DFT results

| compound | symmetry | system | method | remark | result |
|---|---|---|---|---|---|
| BaAgAlGa2 | Imm2 | - | rMS-RPBEl | - | density of states within about 0.2 eV of the Fermi level 0.400 states/eV per atom |
| HfNiSi3 | Cmmm | - | vdW-DF3-opt2 | - | density of states within about 0.2 eV of the Fermi level 0.189 states/eV per atom |
| Sc6HfZrO2 | Cm | - | r²SCAN | - | density of states within about 0.2 eV of the Fermi level 1.062 states/eV per atom; shear modulus (Hill average) 48.70 GPa; Young's modulus (Hill average) 123.9 GPa; Poisson's ratio (Hill average) 0.272; longitudinal speed of sound in a polycrystal 5.587 km/s; transverse speed of sound in a polycrystal 3.126 km/s |
| SnGeCSi5 | P222 | +3% uniaxial strain along [001] | r²SCAN | - | density of states within about 0.2 eV of the Fermi level 0.131 states/eV per atom; energy relative to the unstrained cell 7.113 meV/atom; uniaxial stress, positive in tension 4.034 GPa |
| Ni<sub>2</sub>Si | P6<sub>3</sub>/mmc | with the lattice vectors of Pd<sub>2</sub>Si | optB86b-vdW | - | density of states within about 0.2 eV of the Fermi level 0.777 states/eV per atom; largest spin moment on one atom 0.000 μB |
| C<sub>3</sub>PbSi<sub>6</sub> | R3m | - | LDA | - | density of states within about 0.2 eV of the Fermi level 0.158 states/eV per atom |
| Mo<sub>6</sub>NbTaTi | P312 | +1.5% (0001) biaxial strain, out-of-plane dimension fixed | PBEsol | - | density of states within about 0.2 eV of the Fermi level 0.746 states/eV per atom; energy relative to the unstrained cell 10.44 meV/atom; mean in-plane stress, positive in tension 7.379 GPa |
| TaCoGe2 | P4/nmm | on the lattice of HfCoGe2 | LDA | - | density of states within about 0.2 eV of the Fermi level 0.607 states/eV per atom |
| Ni<sub>7</sub>Ti | P-6m2 | - | AM05 | doubtful | density of states within about 0.2 eV of the Fermi level 1.591 states/eV per atom |
| LaCuInGa2 | Imm2 | - | WC | - | density of states within about 0.2 eV of the Fermi level 0.306 states/eV per atom |
| C<sub>2</sub>SbSnZr<sub>4</sub> | P-6m2 | P = 6 GPa | HSE06 | - | density of states within about 0.2 eV of the Fermi level 0.317 states/eV per atom |
| GeNSc<sub>2</sub> | P6<sub>3</sub>/mmc | - | SCAN | - | density of states within about 0.2 eV of the Fermi level 0.276 states/eV per atom |
| GeIn<sub>6</sub>Sr<sub>2</sub> | P-3m1 | - | WC | - | density of states within about 0.2 eV of the Fermi level 0.495 states/eV per atom |
| InRu<sub>4</sub>Ti | F-43m | - | PBEsol | - | density of states within about 0.2 eV of the Fermi level 1.119 states/eV per atom; shear modulus (Hill average) 59.57 GPa; Young's modulus (Hill average) 164.5 GPa; elastic constant C11 285.2 GPa; elastic constant C12 203.1 GPa; elastic constant C44 76.43 GPa |
| CN<sub>2</sub>Nb<sub>2</sub>Ta | P3m1 | - | MS2 | - | density of states within about 0.2 eV of the Fermi level 0.405 states/eV per atom |
| Nb4MgC2As | P-6m2 | - | r²SCAN | - | density of states within about 0.2 eV of the Fermi level 0.351 states/eV per atom |